Calculated properties

CuI(110), reaction Cu(py)2* + I* → Cu vacancy + CuI(py)2(g) (py = pyridine) at a top Cu atom (originally bonded to 3 I), 1.52 nm² cell / r2SCAN+rVV10 (remark: not checked against measurements; a state may be metastable; crowded by its periodic images; includes a rearrangement of the surface; the vacancy's form may be peculiar to r2SCAN+rVV10) / desorption energy of the etch product 2.80 eV